DFT results

## ScYTe in P4/nmm
r²SCAN results
direction-averaged ω$_{p}$: 3.177 eV
free-carrier plasma energy in the ab plane: 3.357 eV
c-axis unscreened plasma energy: 2.780 eV
directionally averaged resistivity–mean free path product: 17.24 10⁻¹⁶ Ω m²
basal-plane ρλ: 15.91 10⁻¹⁶ Ω m²
out-of-plane (c-axis) ρλ product: 20.70 10⁻¹⁶ Ω m²

## CsRbI$_{2}$O$_{6}$ in Pm
GGA-PBEsol results
directionally averaged hole effective mass (harmonic mean): 0.684 mₑ
G$_{H}$: 15.89 GPa
isotropic Young's modulus in the Voigt–Reuss–Hill (VRH) scheme: 39.22 GPa
Hill-averaged Poisson ratio: 0.234
aggregate compressional wave velocity V$_{P}$: 3.020 km s⁻¹